Q: What does r²SCAN give for the (110) surface of Ti2TaSn in P4/mmm (7.2 Å film)?
A: The work function φ is 4.49 eV.

Task: estimate the PBEsol result for a Ta2WMo2(010) slab in Fmm2 (slab thickness = 4.6 Å).
Answer: work function φ 4.67 eV

Task: estimate the HISS result for a Hf2TiGe2(101) slab in P4/mbm (slab thickness = 9.8 Å).
Answer: work function φ 3.83 eV

Q: What does r²SCAN give for a CrMo3C2N2(11-20) slab in P3m1 (slab thickness = 7.0 Å) (remark: doubtful)?
A: The work function φ is 4.11 eV.

Task: estimate the r²SCAN result for a Pd4Cu3Ga2(10-10) slab in P-3m1 (slab thickness = 14.5 Å).
Answer: work function φ 4.57 eV

Q: What does optPBE-vdW give for the (100) surface of YTe2 in P4/nmm (6.6 Å film)?
A: The work function φ is 5.02 eV.

Task: estimate the HSE06 result for a MnMoP2(11-20) slab in P63/mmc (slab thickness = 4.8 Å) (remark: doubtful).
Answer: work function φ 4.56 eV

Q: What does PBEsol give for a Hf6Zr2N(111) slab in Fm-3m (slab thickness = 5.1 Å)?
A: The work function φ is 4.31 eV.

Task: estimate the r²SCAN result for a ScFe4Si2(001) slab in P42/mnm (slab thickness = 7.4 Å) (remark: doubtful).
Answer: work function φ 4.64 eV

Task: estimate the LDA result for a Ni7GaAs2(100) slab in I4/mmm (slab thickness = 7.2 Å) (remark: doubtful: the cells may differ in a second way, such as a distortion that only some of them made, so their differences needn't come from the stated change).
Answer: work function φ 4.77 eV

Q: What does PBEsol give for the (010) surface of ScZrZn3 in Cmcm (12.7 Å film)?
A: The work function φ is 3.10 eV.

Q: What does PBEsol give for an Ag2CuAl4(010) slab in Imm2 (slab thickness = 9.6 Å) (remark: doubtful: the cell's symmetry or starting geometry may have kept it from a lower structure)?
A: The work function φ is 4.41 eV.

Task: estimate the WC result for a (100) film of NbPt3 (approximately 9 Å thick).
Answer: work function φ 4.93 eV

Q: What does optPBE-vdW give for a CoNi2Cu2Al5(110) slab in P4mm (slab thickness = 8.2 Å) (remark: doubtful)?
A: The work function φ is 4.78 eV.

Q: What does r²SCAN give for a Ti3Pt3Ge2Si(100) slab in Imm2 (slab thickness = 6.2 Å) (remark: doubtful)?
A: The work function φ is 4.27 eV.

Task: estimate the r²SCAN result for a TaWN(100) slab in P4/nmm (slab thickness = 4.6 Å).
Answer: work function φ 4.16 eV

Task: estimate the HSE12s result for a (10-10) film of ordered TaW4.5Mo0.5 (parent-cubic {211} orientation, with a thickness of about 8 Å).
Answer: work function φ 4.27 eV

Q: What does PBEsol give for a MgPt2Al(100) slab in I4/mmm (slab thickness = 6.1 Å)?
A: The work function φ is 4.41 eV.

Q: What does r²SCAN give for a Ca2PtAs2(001) slab in C2/m (slab thickness = 9.6 Å)?
A: The work function φ is 4.29 eV.

Task: estimate the BEEF-vdW result for a (001) film of La3RhSe2 (ca. 9 Å thick, in the ordered crystal's own setting, outermost Se sites occupied by S).
Answer: work function φ 2.69 eV

Q: What does r²SCAN give for the (001) surface of Ti6Ru5Ir in Immm (12.9 Å film)?
A: The work function φ is 4.55 eV.

Task: estimate the HSE06 result for a PtAg8(001) slab in I4/mmm (slab thickness = 8.0 Å).
Answer: work function φ 4.21 eV

Task: estimate the HSE06 result for the (100) surface of NbCoAl in Pnma (9.0 Å film).
Answer: work function φ 4.04 eV

Q: What does r²SCAN give for a V5Pd(110) slab in C2/m (slab thickness = 11.4 Å)?
A: The work function φ is 3.67 eV.